Within DFT (PBEsol), VGa (Cmcm) (+1.5% biaxial strain in the (001) plane, other dimensions held) is found to have a N(E) within ~0.2 eV of EF of 0.617 states/eV per atom, a Fermi velocity averaged over the Fermi surface of 2.598 10⁵ m/s, an E_strained − E_unstrained of 6.685 meV/atom and a mean biaxial stress (tension positive) of 4.895 GPa.

Within MS-B86bl, Ir (I4/mmm, No. 139) is found to have a N(E) within ~0.2 eV of EF of 1.126 states/eV per atom and a Fermi velocity averaged over the Fermi surface of 6.747 10⁵ m/s.

Hf2InB2 (Cmmm, No. 65) (on the lattice of Ti2InB2) was studied in r2SCAN meta-GGA, where its N(E) within ~0.2 eV of EF equals 0.262 states/eV per atom, its intraband plasma frequency ωp (isotropic average) equals 4.731 eV and its directionally averaged resistivity–mean free path product equals 14.96 10⁻¹⁶ Ω m².

Hf2NbSe2Te4 (P3m1, No. 156) (+1.5% uniaxial strain along [11-20]) was studied in DFT-LDA, where its N(E) within ~0.2 eV of EF equals 0.405 states/eV per atom, its E_strained − E_unstrained equals 1.725 meV/atom and its axial stress under uniaxial loading (tensile positive) equals 1.397 GPa.

Within SG4, Cu2PtIn (I4/mmm, No. 139) is found to have a N(E) within ~0.2 eV of EF of 0.344 states/eV per atom and a Fermi velocity averaged over the Fermi surface of 9.966 10⁵ m/s.

TiNb2Co (Imm2) (on the lattice of TiMo2Co) was studied in r2SCAN meta-GGA (remark: doubtful: the cells may be in different spin or electronic states, so their differences needn't come from the stated change), where its N(E) within ~0.2 eV of EF equals 1.065 states/eV per atom.

SnPt3Ge2 (P6/mmm, No. 191) was studied in DFT-LDA (remark: doubtful), where its N(E) within ~0.2 eV of EF equals 0.659 states/eV per atom.

Within r2SCAN meta-GGA, Sc3AgAl2 (P4/mmm, No. 123) (remark: doubtful) is found to have a N(E) within ~0.2 eV of EF of 0.592 states/eV per atom.

Within DFT-LDA, TiW3 (Cmcm, No. 63) is found to have a N(E) within ~0.2 eV of EF of 0.821 states/eV per atom.

Within DFT-LDA, ZnHfPtPd (F-43m, No. 216) (on the lattice of MgHfPtPd) is found to have a N(E) within ~0.2 eV of EF of 0.530 states/eV per atom and a Fermi velocity averaged over the Fermi surface of 5.778 10⁵ m/s.

Within HSE06 hybrid DFT, Ta3As (Pm-3n, No. 223) (on the lattice of V3As) (remark: doubtful) is found to have a N(E) within ~0.2 eV of EF of 0.238 states/eV per atom.

Within mBEEF, B19 VPt (Pmma, No. 51) is found to have a N(E) within ~0.2 eV of EF of 0.937 states/eV per atom and a Fermi velocity averaged over the Fermi surface of 3.368 10⁵ m/s.